Computed values

Q: What does DFT (LDA) give for the (001) surface of ScAg2Zn (Cmcm) (6.9 Å film)?
A: The computed band gap is 0.00 eV.

Q: What does DFT-r2SCAN give for the neutral Co vacancy in D019 Co3Pt (P63/mmc) (24-atom supercell)?
A: The mean outward shift of the defect site's first shell of neighbours is -0.015 Å and the largest shift of a host atom is 0.110 Å.

Task: estimate the r²SCAN+rVV10 result for Mg2MnO3 (Immm).
Answer: largest spin moment on one atom 4.294 μB

Task: estimate the DFT-r2SCAN result for the (10-10) face of La3Sb2S (P-3m1) (slab thickness = 3.8 Å).
Answer: surface energy 1.23 J/m2

Q: What does HISS give for Pd3Cu2Sb (P2/m)?
A: The density of states within about 0.4 eV of the Fermi level is 0.242 states/eV per atom.

Q: What does rVV10 give for a sheet of TiSn2Pt2Se10 (C2/m) (1 layer)?
A: The energy of formation is -0.35 eV/atom.

Task: estimate the DFT-HSE06 result for the (11-20) surface of Sc4Pt2CuZn (R-3m) (6.9 Å film).
Answer: computed band gap 0.00 eV

Q: What does DFT (LDA) give for a neutral Zr-on-Cu antisite in ZrCu4Zn (F-43m) (24-atom cell, from the pure elements)?
A: The defect formation energy is 2.26 eV.